compound, system, functional, remark, result
N substituting for O near the a-SiO2/a-InGaZnO4 interface, "6.5 Å into the amorphous InGaZnO4 from interface 1, at a site bonded to 1 Ga + 1 In + 1 Zn", r²SCAN, one site in one model; a metastable level in HSE06; the glass itself may hold the carrier; the same calculation in HSE06 missed its lab check, transition level above valence band of amorphous InGaZnO4 (0/-1) 0.92 eV
C substituting for O near the a-Al2O3/a-InGaZnO4 interface, 0.1 Å into the amorphous InGaZnO4 from interface 2, TASK, one site in one model; the glass itself may hold the carrier; includes a wider rearrangement of the stack; an unsure charge correction; its depth differs with its charge; the same calculation in HSE06 missed its lab check, transition level above valence band of amorphous InGaZnO4 (+6/+4) 1.72 eV; transition level above valence band of amorphous InGaZnO4 (+4/0) 1.81 eV